DFT results

[r2SCAN meta-GGA] AgPdAl2O4 in R-3m: magnetic moment = 0.00 μB per atom
[derived from displacements and Berry phases for the dielectric response (r2SCAN+U)] FeInF5 in C2/c: lowest polar vibration = 90 cm⁻¹
[r2SCAN meta-GGA] Zn6Ge5SiAs12 in C2, monoclinic: density = 5.21 g/cm³, energy above competing phases = 0 meV/atom, cohesive energy = 3.04 eV/atom
[r2SCAN meta-GGA] Mn3FeGe2 in Ibam, orthorhombic: density = 6.95 g/cm³, energy above competing phases = 8 meV/atom, cohesive energy = 3.85 eV/atom, states at Fermi level = 0.70 per eV per atom
[phonons at Γ and the response to a field (r2SCAN)] Co4Sn3Ge3Te6 in R-3, rhombohedral, temperature: 300, bands: hse06, carriers: electrons, doping: 19: static permittivity, as AMSET was given it = 31.5, polar phonon's effective energy = 24 meV
[phonons alone in r2SCAN, at 300 K] Na4ScAs in I4/mmm, tetragonal, spin-orbit: if heavy: phonon-limited resistivity at 300 K in r2SCAN, with any correction for spin-orbit coupling = 11.31 μΩ cm, mean free path of electrons at 300 K in r2SCAN, with any correction for spin-orbit coupling = 20.6 nm
[r2SCAN meta-GGA] Rb3Ba4AgHf2Zr2Nb4O24 in Cmm2, orthorhombic: energy above competing phases = 19 meV/atom
[Boltzmann equation in r2SCAN+U] Y4Ni3ZrO14 in R-3m, rhombohedral, temperature: 300: mean width of the phonons, as a share of their frequency, in r2SCAN+U at 300 K = 3.8 %, share of the lattice thermal conductivity that is tunnelling between modes at 300 K by the Boltzmann equation in r2SCAN+U = 16.08 %
[r2SCANh] La2GaN3 in Pnma, orthorhombic, without spin polarization: computed least direct gap = 1.44 eV, density = 7.12 g/cm³; vs expt.: La2GaN3 (phase not stated): density = 6.97 g/cm³ (167 K, calculated from X-ray cell)
[HSE06 hybrid DFT] YBiTe3 in R-3m: computed band gap = 1.02 eV
[r2SCAN+rVV10] epsilon-bismuth oxide in Pccn, orthorhombic: change of the mean refractive index with pressure = 34.49 10⁻³ per GPa, largest stress-optic coefficient = 17.26 per TPa, largest acousto-optic figure of merit for longitudinal sound = 83.00 10⁻¹⁵ s³/kg, largest Brillouin figure n⁷p²/ρv = 720.9 10⁻⁹ m² s/kg
[optB86b-vdW] Ba13O12 in Immm, orthorhombic: volume = 22.1 Å³ per atom
[G0W0@r2SCAN] V2CAs MAX phase: lifetime of electrons at 2 eV by G0W0 = 3.3 fs, inelastic mean free path of electrons at 2 eV by G0W0 = 1.0 nm, inelastic mean free path of electrons at 5 eV by G0W0 = 0.4 nm, lifetime of holes at 2 eV by G0W0 = 5.9 fs, inelastic mean free path of holes at 2 eV by G0W0 = 2.5 nm
[r2SCAN+rVV10, from the Fermi surface] Y4InTe3 in Cmmm, orthorhombic: mean plasma frequency = 3.42 eV
[r2SCAN meta-GGA] Nb2In11S4 in P-3m1, trigonal, spin-orbit: if heavy: resistivity at 300 K of a square wire 8 nm wide in r2SCAN, with any correction for spin-orbit coupling = 35.3 μΩ cm
[r2SCAN+rVV10] ScAlBr6 in R3, (10-14) surface: surface energy = 0.24 J/m²
[HSE06 hybrid DFT] Ni2Ge3O8 in C2/m, monoclinic, temperature: 300 (remark: without scattering by spins): lattice thermal conductivity in its best direction at 300 K by the Boltzmann equation in HSE06 = 21.53 W/(m K), mean lattice thermal conductivity with one isotope of each element at 300 K by the Boltzmann equation in HSE06 = 17.52 W/(m K), lattice thermal conductivity along a at 300 K by the Boltzmann equation in HSE06 = 12.69 W/(m K), lattice thermal conductivity along b at 300 K by the Boltzmann equation in HSE06 = 17.34 W/(m K), lattice thermal conductivity along c at 300 K by the Boltzmann equation in HSE06 = 21.30 W/(m K)
[r2SCAN meta-GGA] Zr6NbN8 in P63/mmc, hexagonal (remark: the magnetic order is undecided): largest atomic moment = 0.09 μB, magnetisation = 0.05 T, size of the spin polarisation at Fermi level = 26 %, lead of parallel spins over the best other order = 3 meV per magnetic atom
[r2SCANh] lanthanum gallium garnet (La3Ga5O12) in Ia-3d, cubic: formation energy = -2.78 eV per atom
[HSE06 hybrid DFT] Sr2Bi2CuTi3O12 in C2, monoclinic: computed band gap = 3.50 eV
[r2SCAN meta-GGA] Cu4Re6Te3S8 in R-3c, rhombohedral: density = 7.11 g/cm³, energy above competing phases = 13 meV/atom, cohesive energy = 4.76 eV/atom
[HSE06 hybrid DFT] Sr3InAs3 in Pnma, orthorhombic: computed band gap = 1.15 eV
[r2SCAN+rVV10] cinnabar mercury telluride: bulk modulus = 27 GPa; vs expt.: HgTe (4-coordinated): bulk modulus = 42.3 GPa
[r2SCAN meta-GGA] Co7Ge in Fm-3m, cubic: shear modulus = 73 GPa, Young's modulus = 193 GPa
[r2SCAN+rVV10] Rb3TlRe4Te10 in R3: volume = 35.7 Å³ per atom
[DFT (PBEsol)] V4CAs3 in P63/mmc, hexagonal: shear modulus = 120 GPa, Young's modulus = 298 GPa
[r2SCAN+rVV10] BeSi2CN2 in I-4m2: volume = 8.9 Å³ per atom
[r2SCAN+rVV10] silver aluminum selenide (AgAlSe2) in Pna21, orthorhombic: shear modulus = 17 GPa, Young's modulus = 47 GPa
[r2SCAN meta-GGA] Li3CuZn2Ge2 in P-4m2, tetragonal: volume = 13.9 Å³ per atom
[r2SCAN meta-GGA] AgAuZn2 in Fm-3m: shear modulus = 27 GPa, Young's modulus = 75 GPa
[r2SCAN meta-GGA] ReMn2 in P63/mmc, hexagonal: volume = 12.5 Å³ per atom
[r2SCAN meta-GGA] CaTh2CuAs3Te in C2, monoclinic: magnetic moment = 0.00 μB per atom